Simulation summary

DFT (r2SCAN) run on La2GeSi3 [Fmmm] finished: interband imaginary permittivity ε″ at 0.5 eV = 51, interband imaginary permittivity ε″ at 0.75 eV = 42, interband imaginary permittivity ε″ at 1 eV = 47, interband imaginary permittivity ε″ at 1.25 eV = 38, interband imaginary permittivity ε″ at 1.5 eV = 27, interband imaginary permittivity ε″ at 2 eV = 15
r2SCAN with spin–orbit coupling run on Ba3LaIrO6 [R-3c] finished: hole-band spin splitting = 0.00 meV, VB spin-splitting coefficient α = 0.00 eV Å, CB spin splitting = 0.00 meV, k-linear conduction-band spin-splitting coefficient = 0.00 eV Å
DFT (r2SCAN) run on La3Pd3Al8 [C2/m] finished: distance between the nearest palladium and aluminum atoms = 2.56 Å, distance between the nearest lanthanum and aluminum atoms = 3.09 Å
r2SCAN+rVV10 run on CoSnSe3 [P2_1/m] finished: principal component of the electric field gradient at the cobalt site = 1.59 ×10²¹ V/m², EFG asymmetry (Co) = 0.38, Co quadrupolar coupling magnitude = 16.2 MHz, maximum cobalt nuclear quadrupole resonance (NQR) frequency = 3.41 MHz, principal component of the electric field gradient at the tin site = -4.73 ×10²¹ V/m², EFG asymmetry (Sn) = 0.16
DFT (r2SCAN) run on LaMgAg4 [F-43m] finished: avg. Bader charge (La) = 1.41 e, avg. Bader charge (Mg) = 1.28 e, avg. Bader charge (Ag) = -0.67 e
DFT (r2SCAN) run on W2CuAl5 [P4/mmm] finished: unscreened plasma frequency = 2.05 eV, rms Fermi velocity ⟨v_F²⟩^(1/2) = 5.06 ×10⁵ m/s, λ × ρ_0 = 60.4 ×10⁻¹⁶ Ω m², ħω_p,min = 1.79 eV, max. plasma freq. = 2.49 eV, electrical resistivity times electron mean free path (ρ·λ) for transport along the best axis = 39.9 ×10⁻¹⁶ Ω m²
DFT (r2SCAN) run on La3Pt2Ga3 [P-62m] finished: calculated E_gap = 0.00 eV
DFT (r2SCAN) run on Pd2InGe [P2_1/m] finished: unscreened plasma frequency = 6.09 eV, rms Fermi velocity ⟨v_F²⟩^(1/2) = 8.06 ×10⁵ m/s, λ × ρ_0 = 11.7 ×10⁻¹⁶ Ω m², ħω_p,min = 4.91 eV, max. plasma freq. = 7.42 eV, electrical resistivity times electron mean free path (ρ·λ) for transport along the best axis = 8.08 ×10⁻¹⁶ Ω m²
DFT (r2SCAN) run on Ba2AuZn3Al4 [P-4m2] finished: formation enthalpy = -0.34 eV atom⁻¹
DFT (r2SCAN) run on PdPtF6 [R-3] finished: elastic constant C15 = 5.7 GPa
DFT (r2SCAN) run on Y4RhAl12 [Im-3m] finished: unscreened plasma frequency = 3.47 eV, rms Fermi velocity ⟨v_F²⟩^(1/2) = 6.06 ×10⁵ m/s, λ × ρ_0 = 25.9 ×10⁻¹⁶ Ω m²
DFT (r2SCAN) run on Ta6Cr5Mn [Immm] finished: electronic density of states N(E_F) with SO coupling = 0.72 per eV per atom, atomization energy per atom with SOC = 5.44 eV atom⁻¹